Simulation summary

| Formula | Symmetry | Functional | Mean electron effective mass [m_e] |
|---|---|---|---|
| TaSe2H | R3m | MS-PBEl | 0.56 |